First-principles data

[r2SCAN0] Pb2SnTiO6 (space group P4mm): calculated energy band gap = 3.9 eV